formula & case & method & remark & transition-state destabilization relative to the clean surface, both energies referenced to the gas (positive = less stable) [eV] \\
\hline
H2* → 2 H* on Al/Ir-terminated IrAl(110) at 8.8 Cl nm⁻² precoverage & supercell area of 1.02 nm² & r²SCAN+rVV10//rev-vdW-DF2 & the same calculation in rev-vdW-DF2 missed its lab check on clean surfaces' barriers; the barrier may be too low, as DFT didn't follow the whole path; the clean surface's value is doubtful; it binds differently on the clean surface & 1.40 \\
the reaction TiCpCl3* → TiCl3* + (Cp)* on Si-terminated C54-TiSi2(111) precovered with 8.8 Si per nm² & 1.36 nm² cell & rev-vdW-DF2 & this method missed its lab check on clean surfaces' barriers; it binds differently on the clean surface & 0.66 \\
reaction Ru(acac)2(CO)2* → Ru(CH3C(O)CC(CH3)O)(acac)(CO)2* + H* on Al-terminated RuAl(100) precovered with 4.3 C2H5 per nm² & 1.61 nm² cell, acac: acetylacetonate & r²SCAN+rVV10//rev-vdW-DF2 & the same calculation in rev-vdW-DF2 missed its lab check on clean surfaces' barriers; it binds differently on the clean surface & 1.75 \\
reaction Rh(acac)(cod)* → Rh(cyclo[CH2CH2CHCHCH2CHCHCH])(acac)* + H* on Rh(211) precovered with 5.6 CH3 per nm² & 1.78 nm² cell, acac: acetylacetonate, cod: 1,5-cyclooctadiene & RPBE//rev-vdW-DF2 & the clean surface was searched harder than the layer; it binds differently on the clean surface & 4.93 \\